First-principles data

crystal & space group & method & bulk modulus [GPa] \\
\hline
Hf5P8Sc3 & R-3m, No. 166 & HISS & 139 \\
MgNb2Rh3 & P4/mmm & PBEsol & 180 \\